Calculated properties

With MACE-MPA-0 (machine-learned potential), we obtain for Nb₂Ni₃Al (P6₃/mmc) an energy of formation of -0.36 eV per atom.
Calculations on cubic Laves phase ZrIr₂ with DFT-r2SCAN yield an energy of formation of -0.76 eV per atom.